DFT results

Calculations on rhombohedral HfZrC$_{2}$ (space group #166) (+3.6% shear strain between [0001] and [1-100]) with PBEsol yield a DOS near E$_{F}$ (about ±0.2 eV) of 0.144 states/eV per atom, a strain energy of 9.660 meV atom⁻¹ and a shearing stress of 6.838 GPa.

Calculations on tetragonal NbCo$_{2}$Pt (space group #123) (on the lattice of NbCo2Ni) with WC yield a DOS near E$_{F}$ (about ±0.2 eV) of 0.653 states/eV per atom, a mean magnitude of the group velocity on the Fermi surface of 2.937 10⁵ m/s, an electron spin polarization in an energy window around E$_{F}$ of -6.52 % and a highest spin moment of any atom of 0.285 Bohr magnetons.

Calculations on tetragonal NiO (space group #129) with PBEsol yield a DOS near E$_{F}$ (about ±0.2 eV) of 0.834 states/eV per atom.

Calculations on tetragonal MnFeCo$_{2}$Ni$_{4}$ (space group #115) with PBE yield a DOS near E$_{F}$ (about ±0.2 eV) of 0.962 states/eV per atom, an electron spin polarization in an energy window around E$_{F}$ of -25.02 % and a highest spin moment of any atom of 3.061 Bohr magnetons.

With r²SCAN, we obtain for orthorhombic Ti$_{2}$GeSi (space group #21) a DOS near E$_{F}$ (about ±0.2 eV) of 0.348 states/eV per atom and a mean magnitude of the group velocity on the Fermi surface of 3.786 10⁵ m/s.

Calculations on cubic PtCu$_{3}$ (space group #221) with PBE yield a DOS near E$_{F}$ (about ±0.2 eV) of 0.444 states/eV per atom.

Calculations on SnAlGe2 (space group Pmm2) with r²SCAN yield a DOS near E$_{F}$ (about ±0.2 eV) of 0.364 states/eV per atom and a mean magnitude of the group velocity on the Fermi surface of 10.03 10⁵ m/s.

Calculations on TaNbN2 (space group P-6m2) with r²SCAN yield a DOS near E$_{F}$ (about ±0.2 eV) of 0.167 states/eV per atom and a mean magnitude of the group velocity on the Fermi surface of 4.315 10⁵ m/s.

With PBE, we obtain for orthorhombic FeNi$_{2}$Zn (space group #47) a DOS near E$_{F}$ (about ±0.2 eV) of 0.679 states/eV per atom, a mean magnitude of the group velocity on the Fermi surface of 3.678 10⁵ m/s, an electron spin polarization in an energy window around E$_{F}$ of -52.28 % and a highest spin moment of any atom of 2.756 Bohr magnetons.

With LDA, we obtain for tetragonal Ba$_{2}$BiTaO$_{6}$ (space group #123) a DOS near E$_{F}$ (about ±0.2 eV) of 0.098 states/eV per atom.

With MS2, we obtain for Zr2VN3 (space group P-3m1) (on the lattice of Zr2NbN3) a DOS near E$_{F}$ (about ±0.2 eV) of 0.591 states/eV per atom, an electron spin polarization in an energy window around E$_{F}$ of 52.37 % and a highest spin moment of any atom of 1.924 Bohr magnetons.

Calculations on rhombohedral Bi$_{2}$RuFeO$_{6}$ (space group #146) (-1.6% uniaxial strain along [0001]) with r²SCAN yield a DOS near E$_{F}$ (about ±0.2 eV) of 0.357 states/eV per atom, an electron spin polarization in an energy window around E$_{F}$ of -99.97 %, a highest spin moment of any atom of 3.937 Bohr magnetons, a strain energy of 0.972 meV atom⁻¹ and a longitudinal stress in uniaxial tension (+) or compression (−) of -1.297 GPa.